Simulation summary

TASK predicts that an O vacancy near the interface of amorphous Al2O3 on bixbyite In2O3(001) (4.7 Å into the bixbyite In2O3 from interface 1) (remark: one site in one model; shallow levels aren't counted) has a stable charge with the Fermi level at the VBM of bixbyite In2O3 of 2 e and a stable charge with the Fermi level at the CBM of bixbyite In2O3 of 0.00 e.